Simulation summary

When CuCd2GaO4 [I-42m] is calculated with DFT-PBEsol (remark: without LO-TO splitting), the top optical phonon is 592 cm⁻¹.
We ran WC on Ir6Zn3ZrAl2 [Immm] and found that its density of states within about 0.4 eV of the Fermi level is 0.243 states/eV per atom.
We ran MS2 on TiNbP2 [P-3m1] (on the lattice of TiWP2) and found that its density of states within about 0.2 eV of the Fermi level is 0.620 states/eV per atom and its mean Fermi velocity is 3.485 10⁵ m/s.
We ran DFT-r2SCAN on Cd3Hg2S4Te [Imm2] (remark: doubtful: the gap is so narrow that the bands may be inverted) and found that its hole mass (harmonic mean over directions) is 0.155 m_e.